1. Ni (space group Fm-3m, No. 225), tensile loading in the [100] direction, uniaxial stress state: PBEsol (remark: this method missed its lab check; in PBEsol an instability sets in before the peak) tensile σ_ideal (first true-stress peak) 41.2 GPa, normalised ideal strength σ_id/E 0.221
2. BaF2 (space group Fm-3m, No. 225), CaF2 prototype, tensile axis ∥ [111], all other σ_ij = 0: RPBE (remark: the same calculation in r2SCAN missed its lab check) tensile σ_ideal (first true-stress peak) 3.25 GPa
3. NbN (space group Fm-3m), under a constant hydrostatic tension of 2 GPa, in tension along [111], other stresses relaxed, stress and strain counted from the hydrostatic state: RPBE (remark: not checked against measurements; in r2SCAN the structure is unstable, or nearly so, even before it's strained; another distortion may set in much earlier; earlier instabilities weren't tested) tensile σ_ideal (first true-stress peak) 86.9 GPa, critical engineering strain ε_c at peak tensile stress 50 %
4. InP (space group F-43m), ordered alloy with Y on 1 of 8 In sites, neutral In7YP8 cell of symmetry F-43m, in tension along [111], other stresses relaxed: RPBE (remark: not checked against measurements; earlier instabilities weren't tested) tensile σ_ideal (first true-stress peak) 8.04 GPa, critical engineering strain ε_c at peak tensile stress 13.9 %, Δσ_ideal/σ_ideal(pure host) -13.5 %
5. NbAl3 (space group I4/mmm, No. 139), D0₂₂, ideal tension in [111], relaxed transverse and shear stresses: r2SCAN (remark: this method missed its lab check; in r2SCAN an instability sets in before the peak) tensile σ_ideal (first true-stress peak) 23.6 GPa, normalised ideal strength σ_id/E 0.086
6. GaN (space group P6_3mc, No. 186), ordered alloy with silicon at a site fraction x = 1/8 on the gallium sublattice, hexagonal wurtzite, P3m1-symmetric Ga7SiN8 cell with no net charge, stretched along [0001], free of lateral and shear stress: RPBE (remark: not checked against measurements; earlier instabilities weren't tested) tensile σ_ideal (first true-stress peak) 18.7 GPa, critical engineering strain ε_c at peak tensile stress 10.9 %, Δσ_ideal/σ_ideal(pure host) -28.4 %
7. WC (space group P-6m2, No. 187), isostructural with WC, tensile axis [2-1-10], superposed isotropic tensile stress held at 2 GPa, remaining stresses relaxed, stress and strain with respect to the hydrostatically expanded crystal: RPBE (remark: not checked against measurements) tensile σ_ideal (first true-stress peak) 61.2 GPa, critical engineering strain ε_c at peak tensile stress 25 %
8. AlSb (space group F-43m), in tension along [100], other stresses relaxed: PBEsol (remark: the same calculation in r2SCAN missed its lab check) tensile σ_ideal (first true-stress peak) 14.3 GPa